Simulation summary

We ran PET-MAD-S 1.6+D3(BJ) (machine-learned potential) on ordered In0.5Al0.25Ga0.25S0.25Se0.75 [P3m1] (+1.6% [1-100] uniaxial strain) and found that its strain-induced change in total energy is 1.511 meV atom⁻¹ and its uniaxial stress (+ tensile, − compressive) is 1.153 GPa.

When a sheet of Ga6Te3Se2S (biaxially strained in plane by +1%) is calculated with DFT (PBE), the strain-induced change in total energy is 1.151 meV atom⁻¹ and the avg. in-plane σ2D (tension > 0) is 0.575 N/m.

When Pb5CdTe6 [C2/m] (-1% [100] uniaxial strain) is calculated with DFT (PBEsol), the strain-induced change in total energy is 0.410 meV atom⁻¹ and the uniaxial stress (+ tensile, − compressive) is -0.408 GPa.

When Ba4Ti3O10 [Cmce] (-1.5% [010] uniaxial strain) is calculated with SevenNet-l3i5 (machine-learned potential), the strain-induced change in total energy is 1.734 meV atom⁻¹ and the uniaxial stress (+ tensile, − compressive) is -2.604 GPa.

When Pb4SnS4Te [R3m] ([010] axis strained by +4.5%, remaining dimensions unchanged) is calculated with DFT-LDA, the strain-induced change in total energy is 15.32 meV atom⁻¹ and the uniaxial stress (+ tensile, − compressive) is 3.989 GPa.

When SrRu2As2 [I4/mmm] (-1% [100] uniaxial strain) is calculated with SevenNet-0 (machine-learned potential), the strain-induced change in total energy is 0.523 meV atom⁻¹ and the uniaxial stress (+ tensile, − compressive) is -0.843 GPa.

We ran GFN1-xTB (tight binding) on BN [Fmm2] (+1.5% biaxial strain in the (010) plane) and found that its strain-induced change in total energy is 13.37 meV atom⁻¹ and its average in-plane stress (tensile positive) is 14.87 GPa.

We ran SevenNet-0 (machine-learned potential) on In2GeSiO7 [Cm] (+3.6% biaxial strain in the (001) plane, other dimensions held) and found that its strain-induced change in total energy is 29.06 meV atom⁻¹ and its average in-plane stress (tensile positive) is 9.323 GPa.

We ran PET-MAD-S 1.6 (machine-learned potential) on CsKNO8I [I-4m2] (-1.2% uniaxial strain along [110]) and found that its strain-induced change in total energy is 0.102 meV atom⁻¹ and its uniaxial stress (+ tensile, − compressive) is -0.210 GPa.

We ran PET-MAD-S 1.6 (machine-learned potential) on monoclinic Cd3TeO6 ((010) plane strained biaxially by +3%, remaining dimensions unchanged) and found that its strain-induced change in total energy is 19.86 meV atom⁻¹ and its average in-plane stress (tensile positive) is 7.765 GPa.

We ran MACE-MPA-0 (machine-learned potential) on body-centered tetragonal Sn [I4/mmm] (-1.2% [100] uniaxial strain) and found that its strain-induced change in total energy is -0.367 meV atom⁻¹ and its uniaxial stress (+ tensile, − compressive) is 0.326 GPa.

When In2GaSb3 [Imm2] (+1.6% [010] uniaxial strain) is calculated with DFT (PBEsol), the strain-induced change in total energy is 1.399 meV atom⁻¹ and the uniaxial stress (+ tensile, − compressive) is 1.004 GPa.